Computed values

We ran ωB97X-D3(BJ) on the gas-phase ligand exchange Co(acac)2 + SiH2I2 → Co(acac)I + SiH2IOC(CH3)(CHC(CH3)(O)) (acac: acetylacetonate) and found that its Co-I distance (new bond in the first product) is 2.45 Å, its Co-I Mayer bond order (new bond in the first product) is 1.10, its Hirshfeld charge on the Co in the first product is 0.38 e, its Si-O distance (new bond in the second product) is 1.72 Å, its Si-O Mayer bond order (new bond in the second product) is 1.44 and its Hirshfeld charge on the Si in the second product is 0.33 e.